{"compound": "Ta3O7F", "space_group": "Amm2", "method": "r²SCAN+rVV10", "average volume per atom [A^3/atom]": 14}
{"compound": "NaLiO2", "space_group": "P63/mmc", "method": "DFT-r2SCAN", "crystal density [g/cm^3]": 2.54, "energy relative to competing phases [meV atom⁻¹]": -30}
{"compound": "half-Heusler ScPdBi", "method": "DFT-r2SCAN", "average volume per atom [A^3/atom]": 23}
{"compound": "V3Si2", "space_group": "P4/mbm", "system": "wavelength: 633, thickness: 10", "method": "PBEsol, from the optical spectrum", "intraband plasma frequency [eV]": 3.35}